one-shot HSE06 on r2SCAN+rVV10 orbitals and geometries run on vacuum-separated HfO2 (001) slab containing 8 cation planes and constructed from the non-centrosymmetric orthorhombic structure (space group Pca2_1), polar axis c, 1×2 cell, with 1 × (O²⁻ added on the positive face and O²⁻ taken off on the negative face) per 52 Å² cell (remark: not checked against measurements; the k-mesh can miss a band edge) finished: electron affinity (from the bulk band edge, polarization's positive face) = 2.15 eV, electron affinity (from the bulk band edge, polarization's negative face) = 2.15 eV
r2SCAN-D4//ωB97X-D3(BJ) run on gas-phase dissociative ionization e⁻ + Rh(iPr-amd) → Rh⁺ + iPr-amd + 2 e⁻, iPr-amd: N,N'-diisopropylacetamidinato (remark: not checked against measurements; a ground state's spin is unsure; an atom's spin-orbit lowering may be too small) finished: thermochemical threshold energy at 0 K = 10.69 eV
rev-vdW-DF2 run on the reaction Al(C2H5)(EtCp)* → Al(EtCp)* + C2H5* on Al/Ni-terminated NiAl(110) finished: Al-C distance in the transition state (breaking bond) = 2.64 Å, magnitude of the transition state's imaginary frequency (rigid slab) = 99 cm-1, net Bader charge on the adsorbate in the transition state = 0.09 e, zero-point correction to the forward barrier = 0.01 eV
B3LYP-D4/C-PCM run on IM2 along the aqueous-phase pathway for Si–N bond breaking by the H2PO4⁻ anion in the Si(NH2)3-NHSiH3 cluster model of silicon nitride, 3 further explicit waters, etchant at 1 mol/L, associative path; at this point: adduct finished: Si-N distance (bond to the leaving group) = 1.997 Å, Si-O distance (new bond) = 1.667 Å, angle between the new bond and the bond to the leaving group = 85 degrees
r2SCAN+rVV10 run on one K atom on free-standing monolayer 1H-WSe2 with a vacancy of one W and all its six Se neighbours, where it lands (remark: this method missed its lab check) finished: distance from the sheet's mid-plane = 2.35 Å
RPBE//r2SCAN+rVV10 run on bare InP(110) surface, reaction Ga (adatom) + In (top layer) → Ga (top layer) + In (adatom) (an adatom's exchange into the top layer), 1.47 nm² cell (remark: not checked against measurements) finished: reaction energy = -0.47 eV, reaction energy (to the product, at the best site found) = -0.57 eV
ωB97M-V/SMD//B3LYP-D4 run on Si–O bond scission in aqueous Si(OH)3-OSi(OH)3, a molecular model of SiO2, by H2O with the aid of H3PO4, 3 further explicit waters, etchant at 1 mol/L, an alternative to the lowest path found, associative path (remark: this method missed its lab check) finished: Gibbs energy barrier at 25 °C (largest rise from the reactants or any minimum reached first) = 91.7 kJ/mol
scalar-relativistic r2SCAN run on Zn–La pair (neutral atoms, isolated), lowest electronic state found, classical scattering by the repulsive part of the potential, La striking Zn at rest, by laboratory energy (remark: not checked against measurements) finished: nuclear stopping cross section (at 312 eV) = 624 eV Å², nuclear stopping cross section (at 937 eV) = 1170 eV Å², nuclear stopping cross section (at 3125 eV) = 2210 eV Å², nuclear stopping cross section (at 9374 eV) = 3520 eV Å²
optB88-vdW//rev-vdW-DF2 run on SiClI adsorbed on Ni-terminated δ-Ni2Si(100) (axes b < a < c) (remark: the same calculation in rev-vdW-DF2 missed its lab check; an adsorbate has partly split) finished: formation energy (against HCl(g), SiH4(g), HI(g) and H2(g)) = -3.38 eV
r2SCAN+rVV10 run on pristine (0001) facet of alpha-Al2O3, band of the rock of CH3 bonded to N (the 3rd highest in wavenumber of 3 such; 2 modes per cell) at the reacting site after the step SiMe3(NMe2) → SiMe3* + NMe2*, 1.4 nm² cell (remark: such values missed their lab check in r2SCAN+rVV10; the product may have lower forms) finished: harmonic wavenumber of the band's lowest mode = 1089 cm-1, harmonic wavenumber of the band's highest mode = 1113 cm-1
r2SCAN-D4//ωB97X-D3(BJ) run on gas-phase abstraction Ru(EtCp)2 + H → Ru(cyclo[C(CHCH3)CHCHCHCH])(EtCp) + H2 (remark: the same calculation in ωB97M-V missed its lab check on transition metals' reaction enthalpies) finished: reaction enthalpy at 298 K = -77.3 kJ/mol
LAK + Boltzmann transport with a constant relaxation time run on Ni2HfSb (P6_3/mmc, hexagonal), r2SCAN structure (remark: the same calculation in r2SCAN missed its lab check on Hall coefficients for a constant mean free path; so anisotropic that a polycrystal's value can lie far from the mean) finished: ordinary weak-field Hall coefficient at 295 K (negative if electron-like) (field along a) = 4.83 ×10⁻¹⁰ m³/C, ordinary weak-field Hall coefficient at 295 K (negative if electron-like) (field along c) = 8.18 ×10⁻¹⁰ m³/C, ordinary weak-field Hall coefficient at 295 K (negative if electron-like) (averaged over directions) = 5.94 ×10⁻¹⁰ m³/C
rev-vdW-DF2 run on scission of surface-bound NCCHO into surface-bound HCO and CN on Cu(111) (remark: this method missed its lab check) finished: activation barrier from the adsorbed reactant = 0.78 eV, energy of the transition state relative to the gas-phase reactant = 0.05 eV
HSE06 on r2SCAN geometries run on amorphous InZnO_x (In/Zn = 1/2), Zn atom (bonded to 4 O; 2.50 Å from the defect) at interstitial H (charge +1; as a hydroxyl; nearest metals Zn at 2.5 Å, Zn at 2.5 Å, In at 2.7 Å, In at 2.9 Å and Zn at 3.1 Å) (remark: such values missed their lab check; a learned potential made the glass; includes a lasting rearrangement of the glass) finished: quadrupole coupling C_Q of ⁶⁷Zn = -29.6 MHz
HSE06 hybrid DFT run on O vacancy near the interface of monoclinic HfO2(001) on amorphous SiO2, 0.8 Å into the monoclinic HfO2 from interface 2, at a site bonded to 2 Hf (remark: one site in one model; this method missed its lab check) finished: transition level above valence band of amorphous SiO2 (+1/0) = 4.81 eV, transition level below conduction band of amorphous SiO2 (+1/0) = 2.66 eV, transition level above valence band of monoclinic HfO2 (0/-1) = 5.42 eV, transition level below conduction band of monoclinic HfO2 (0/-1) = 0.26 eV, transition level above valence band of amorphous SiO2 (0/-1) = 6.03 eV, transition level below conduction band of amorphous SiO2 (0/-1) = 1.44 eV
HISS run on a-ZrO2/a-SiO2 interface with a nearby oxygen vacancy, 3.1 Å into the amorphous SiO2 from interface 1, at a site bonded to 2 Si, Fermi level at the VBM of amorphous ZrO2, against O2 molecules (remark: one site in one model; not checked against measurements) finished: formation energy (charge +2) = -0.47 eV, formation energy (charge +1) = 3.56 eV, formation energy (charge 0) = 6.46 eV
transition-state theory on optB88-vdW//r2SCAN+rVV10 run on bare Mo(110), reaction MoCl5 → MoCl4* + Cl* at a full inhibitor layer of butylphosphonic acid (bound by BuPO3H2 → PC4H10O3* + ½ H2; 5.9 per nm²), 1.54 nm² cell, gas at 10 Pa (remark: not checked against measurements; each molecule is taken to wait as the bound ion; from a constrained structure, not a true saddle; the adsorbed precursor is ionized, so this holds only at about one per cell; with estimated vibrations) finished: log10 of the rate constant of the reaction from the adsorbed state in s⁻¹ (400 °C) = -48.9
r2SCAN+rVV10 run on Rh (111) surface, no adsorbates, etch step HF(g) → F (on 3 Rh) + H (on 3 Rh) (HF breaking its H-F bond), 0.99 nm² cell (remark: r2SCAN+rVV10's magnetism here may be an artefact) finished: zero-point correction to the activation barrier (from the adsorbed state) = -0.14 eV, zero-point correction to the transition-state energy (relative to the separated reactants) = -0.12 eV, zero-point correction to the adsorption energy before reaction = 0.02 eV, zero-point correction to the reaction energy (from the separated reactants to the product) = -0.05 eV
HSE06 on r2SCAN+rVV10 geometries run on oxygen-deficient antipolar Pbca ZrO2 with cation fractions of 12.5% Al and 6.25% Ge compensated by vacancies at 3.12% of the oxygen positions, stress-free, one quasi-random Zr26Al4Ge2O62 cell (remark: not checked against measurements) finished: theoretical band gap (counting any defect levels) = 5.01 eV
ωB97X-D3(BJ) run on gaseous Ti(NH2)(NMe2)⁺, doublet, cation of: amido(dimethylamido)titanium finished: Hirshfeld charge on the Ti atom = 0.89 e, Hirshfeld charge on the amido ligand = -0.05 e, Hirshfeld charge on the dimethylamido ligand = 0.16 e, Hirshfeld spin population on the Ti atom = 1.02, Hirshfeld spin population on the amido ligand = -0.01, Hirshfeld spin population on the dimethylamido ligand = -0.02
LAK on r2SCAN geometries run on amorphous In-Zn oxide (In:Zn = 1:5), O atom (bonded to 1 In and 3 Zn at 1.92 to 2.25 Å) (the lower in coupling of 2 such), defect-free, quenched sample 1 (remark: such values missed their lab check; a learned potential made the glass) finished: quadrupole coupling C_Q of ¹⁷O = -2.44 MHz
r2SCAN+rVV10 run on OH-terminated amorphous InGaZnO4 (6.9 OH/nm²), reaction O-H* + O-Hf(NEtMe)3* → (O)2Hf(NEtMe)2* + HNEtMe (later ligand exchange; following O-H* + Hf(NEtMe)4 → O-Hf(NEtMe)3* + HNEtMe; the grafted Hf is bonded to two O of the surface), 1.16 nm² cell (remark: not checked against measurements; one patch of a glass that a learned potential made) finished: reaction energy (to the separated products, at the best site found) = 0.92 eV
r2SCAN+rVV10 run on bare AlN(10-10) surface, reaction Sc (adatom) + Al (top layer) → Sc (top layer) + Al (adatom) (an adatom's exchange into the top layer), 1.23 nm² cell finished: zero-point correction to the activation barrier = -0.05 eV, zero-point correction to the reaction energy = 0.00 eV
r2SCAN meta-GGA run on substitutional Si at the Ir site of the Σ5 (310)[001] symmetric tilt grain boundary in CsCl-type IrAl, one solute atom per 0.85 nm² (remark: not checked against measurements) finished: Rice-Wang change in the work of separation per solute atom (negative if embrittling) (solute at its most stable site on either fracture surface) = -1.20 eV, change in the work of separation per area (solute at its most stable site on either fracture surface) = -0.23 J/m², free-surface segregation energy from a substitutional site in bulk IrAl (negative if bound) (solute at its most stable site on either fracture surface) = -3.79 eV